Within HSE06, orthorhombic Bi1 Mg2 Sb1 Sr1 [Cmcm, no. 63] (remark: doubtful: the cell and its end members may not have kept one structure) is found to have a mixing enthalpy with respect to I4/mmm SrMg₂Bi₂ and I4/mmm SrMg₂Sb₂ of 1.362 meV per atom.
Within r²SCAN+D3(BJ), orthorhombic Ba1 Se3 Zr1 [Cmmm, no. 65] is found to have a computed E_gap of 0.53 eV.